Compound  Space group  System  Method  Remark  Substitution energy E_sub [eV]
palmierite-type Ba3Nb2O8  R-3m, rhombohedral  Ir dopant on a Nb site, 1 in 4  optPBE-vdW  -  9.22
Ga2 P4 Sr3  C2/c, monoclinic  Hg dopant on a Ga site, 1 in 8  PET-OMat-S (machine-learned potential)  -  1.36
O4 P1 Tl3  P63, hexagonal  Si dopant on a P site, 1 in 4  DFT (PBEsol)  -  0.92
Ag1 Ga6  P4/mmm, tetragonal  Al dopant on a Ga site (12-fold site), 1 in 24  PET-OMAD-S (machine-learned potential)  -  -0.08
LuH3  P-3c1  Zr substituting for Lu, 1 in 6  r2SCAN meta-GGA  -  1.02
Al5 Pd6  C2/m, monoclinic  Cd dopant on a Pd site (13-fold site), 1 in 18  r²SCAN+SOC  doubtful: it includes the strain energy of another functional's geometry  0.93
wurtzstannite Cu2ZnSiSe4  -  Ni dopant on a Si site, 1 in 4  r2SCAN meta-GGA  -  1.12
Hf2 N3 Na1  P-3m1, trigonal  Ag dopant on a Na site, 1 in 4  PET-OMAD-S (machine-learned potential)  -  2.26